Compound	Space group	Functional	Result
trigonal Ca₃EuN₂I₂	No. 156	r2SCAN shifted to the HSE06 gap	calculated onset above band gap 0.08 eV; onset of direct absorption at 10 per μm 1.77 eV; direct absorption at 589 nm 10 per μm; efficiency of an ideal solar cell 0.5 μm thick by direct absorption 26.7 %
monoclinic C₁₄H₁₈I₂N₂	No. 14	r2SCAN+rVV10	energy above hull 167 meV/atom; cohesive energy 4.60 eV/atom; density 1.98 g/cm³; formation energy with spin-orbit coupling -0.088 eV/atom